DFT results

La3FeSb in Pm-3m / r²SCAN+rVV10 / La 5d PDOS at E_F (states/eV/La atom): 0.74 / La 4f PDOS at E_F (states/eV/La atom): 0.092 / Fe 3d PDOS at E_F (states/eV/Fe atom): 0.49 / Sb 5s PDOS at E_F (states/eV/Sb atom): 0.008 / Sb 5p PDOS at E_F (states/eV/Sb atom): 0.083
Heusler Fe2CrGa in No. 225 / r²SCAN / Fe 3d PDOS at E_F (states/eV/Fe atom): 0.58 / Cr 3d PDOS at E_F (states/eV/Cr atom): 0.65 / Ga 4s PDOS at E_F (states/eV/Ga atom): 0.027 / Ga 4p PDOS at E_F (states/eV/Ga atom): 0.16
MgPtIn in P-62m / r²SCAN / Pt 5d PDOS at E_F (states/eV/Pt atom): 0.16 / In 5s PDOS at E_F (states/eV/In atom): 0.092 / In 5p PDOS at E_F (states/eV/In atom): 0.46
VMo4Cr in No. 123 / r²SCAN / V 3d PDOS at E_F (states/eV/V atom): 0.49 / Mo 4d PDOS at E_F (states/eV/Mo atom): 0.41 / Cr 3d PDOS at E_F (states/eV/Cr atom): 0.77
Y3MnPt12 in P4/mmm / r²SCAN / Y 4d PDOS at E_F (states/eV/Y atom): 0.27 / Mn 3d PDOS at E_F (states/eV/Mn atom): 0.29 / Pt 5d PDOS at E_F (states/eV/Pt atom): 0.84
ZrCo4Ge6 in No. 121 / r²SCAN / Zr 4d PDOS at E_F (states/eV/Zr atom): 0.80 / Co 3d PDOS at E_F (states/eV/Co atom): 0.62 / Ge 4s PDOS at E_F (states/eV/Ge atom): 0.032 / Ge 4p PDOS at E_F (states/eV/Ge atom): 0.21
La2Ag3Au2 in No. 12 / r²SCAN / La 5d PDOS at E_F (states/eV/La atom): 1.18 / La 4f PDOS at E_F (states/eV/La atom): 0.11 / Ag 4d PDOS at E_F (states/eV/Ag atom): 0.036 / Au 5d PDOS at E_F (states/eV/Au atom): 0.056
Hf4NiPt in No. 97 / r²SCAN / Hf 5d PDOS at E_F (states/eV/Hf atom): 0.86 / Ni 3d PDOS at E_F (states/eV/Ni atom): 0.28 / Pt 5d PDOS at E_F (states/eV/Pt atom): 0.14
Cu5As in No. 189 / r²SCAN / Cu 3d PDOS at E_F (states/eV/Cu atom): 0.13 / As 4s PDOS at E_F (states/eV/As atom): 0.079 / As 4p PDOS at E_F (states/eV/As atom): 0.61
CaRhIn in No. 189 / r²SCAN / Ca 3d PDOS at E_F (states/eV/Ca atom): 0.20 / Rh 4d PDOS at E_F (states/eV/Rh atom): 0.45 / In 5s PDOS at E_F (states/eV/In atom): 0.076 / In 5p PDOS at E_F (states/eV/In atom): 0.46
TaNi12In3 in No. 123 / r²SCAN / Ta 5d PDOS at E_F (states/eV/Ta atom): 0.20 / Ni 3d PDOS at E_F (states/eV/Ni atom): 0.60 / In 5s PDOS at E_F (states/eV/In atom): 0.088 / In 5p PDOS at E_F (states/eV/In atom): 0.14
Co3Ir in No. 59 / r²SCAN / Co 3d PDOS at E_F (states/eV/Co atom): 0.75 / Ir 5d PDOS at E_F (states/eV/Ir atom): 0.43
Pd2PtAu2 in No. 166 / r²SCAN / Pd 4d PDOS at E_F (states/eV/Pd atom): 1.05 / Pt 5d PDOS at E_F (states/eV/Pt atom): 1.38 / Au 5d PDOS at E_F (states/eV/Au atom): 0.099
HfV3Ga2N2 in No. 156 / r²SCAN / Hf 5d PDOS at E_F (states/eV/Hf atom): 0.38 / V 3d PDOS at E_F (states/eV/V atom): 1.12 / Ga 4s PDOS at E_F (states/eV/Ga atom): 0.025 / Ga 4p PDOS at E_F (states/eV/Ga atom): 0.15 / N 2p PDOS at E_F (states/eV/N atom): 0.093
Rh2CuIn in No. 123 / r²SCAN / Rh 4d PDOS at E_F (states/eV/Rh atom): 1.16 / Cu 3d PDOS at E_F (states/eV/Cu atom): 0.58 / In 5s PDOS at E_F (states/eV/In atom): 0.017 / In 5p PDOS at E_F (states/eV/In atom): 0.15
Sc3Mg3PdPt2 in No. 189 / r²SCAN / Sc 3d PDOS at E_F (states/eV/Sc atom): 1.59 / Pd 4d PDOS at E_F (states/eV/Pd atom): 0.13 / Pt 5d PDOS at E_F (states/eV/Pt atom): 0.17